First-principles data

substrate-free HfO2 film 6 cation layers thick, cut parallel to the (001) plane of the monoclinic P21/c crystal, 2×1 cell, bare, doped with 1 N for O and 1 F for O per 53 Å² cell, dopants in the second cation layer / r2SCAN+rVV10 (remark: this method missed its lab check) / segregation energy relative to dopants at the film center (negative when segregation is favored): -0.034 eV per N
amorphous indium gallium zinc oxide with an atomic ratio of In:Ga:Zn = 2:1:2, O atom (bonded to 2 In and 2 Zn; 3.22 Å from the defect) (the lower in coupling of 2 such) at an O vacancy holding two H (charge 0; as two H on metals; the missing O was bonded to 2 In and 1 Zn; nearest metals Zn at 2.0 Å, In at 2.1 Å, Zn at 2.9 Å, In at 3.1 Å and Zn at 3.4 Å) / HSE06 on r2SCAN geometries (remark: such values missed their lab check; a learned potential made the glass; includes a lasting rearrangement of the glass) / oxygen-17 quadrupolar coupling C_Q: 3.39 MHz
aqueous [WO(C2O4)(OH)(H2O)2] complex, distorted octahedral, doublet, ligand bound by 2 carboxyl O; ligand, in any protonation state: oxalate / ωB97M-V/SMD//B3LYP-D4 with no outer waters / spin density condensed to the tungsten atom: 0.97
aqueous HfF3-OHf(OH)3, before any attack on the bond shown by the dash / ωB97M-V/SMD//B3LYP-D4 / WBI(Hf–O_leaving): 1.01 / IAO net charge q(Hf) of the central atom: 2.06 e / IAO-derived partial atomic charge on the O being displaced: -0.85 e / HOMO energy: -11.268 eV / energy of the lowest unoccupied molecular orbital (which may be diffuse): 0.466 eV
reaction Ir(acac)3(g) + 3/2 SiH4(g) → Ir(s) + 3/2 SiH3OC(CH3)(CHC(CH3)(O))(g) + 3 C2H4(g) + 3/2 CO2(g), acac: acetylacetonate / ωB97M-V with measured sublimation enthalpies (remark: this method missed its lab check) / enthalpy of reaction at 298 K: 0.18 eV
substitutional chlorine impurity (Cl_O) in amorphous In2O3 / DD-PBE0 (remark: a learned potential made the glass; not checked against measurements; a lower hop is often missed; one hop doesn't show how mobile it is) / site-to-site σ of the lowest single-hop barrier, Cl moving in charge state +1: 0.34 eV
one Mn atom on free-standing graphene with a four-atom vacancy (one C plus its three nearest neighbours removed) whose 6 rim atoms each carry one H, at the transition state for crossing the sheet / r2SCAN+rVV10 / atom-to-midplane distance of the sheet: 0.61 Å / q_Bader(Mn): 1.06 e / Hirshfeld spin moment of Mn: 4.61 μ_B / total magnetization: 5 μ_B / nearest-neighbour Mn–H distance: 2.17 Å
the reaction Co(CO)3(NO)* → Co(CO)2(NO)* + CO* on Al/Co-terminated CoAl(110) precovered with 14.3 Al per nm², 0.91 nm² cell / RPBE//rev-vdW-DF2 (remark: the surface itself rearranges; only an estimate, as no saddle converged) / saddle-point energy with respect to the gaseous reactant: -1.03 eV / coverage-induced shift of the transition-state energy from its clean-surface value, both relative to the gas phase: 0.06 eV